DFT results

crystal; symmetry; system; functional; result; measured
NiIrSi₂; #31; substitutional Cu on the Ir site (Cu(Ir)), 25% Cu doping; r2SCAN+rVV10; density of states within about 0.4 eV of the Fermi level 0.231 states/eV per atom; -
Mo₂Re; #69; (100) surface plane, film thickness 7.8 Å; DFT (r2SCAN); density of states within about 0.2 eV of the Fermi level 1.074 states/eV per atom; -
ZrTa2Si6; C222; (001) surface, 20.1 Å film; RPBE; calculated band gap 0.00 eV; -
ordered Hf₀.₅Zr₀.₂₅Ti₀.₂₅O₂; #111; -; hybrid DFT (HSE06); "calculated widest gap near the Fermi level 5.032 eV; calculated gap between filled and empty levels 5.032 eV"; -
ordered Hf₀.₅Zr₀.₅N; #187; (112̄0) surface plane, film thickness 7.9 Å; DFT (PBEsol); work function 3.88 eV; -
Sn2GeSiO8; C2/m; -; DFT (PBEsol); hole mass (harmonic mean over directions) 1.404 m_e; -
BCT-ZnO; -; -; HSE06@PBE; calculated band gap 2.49 eV; ZnO (wurtzite, P63mc): band gap 3.2 eV
Au2BrCl; I-4m2; -; PBE+D3(BJ); electron effective mass 0.20 electron masses; -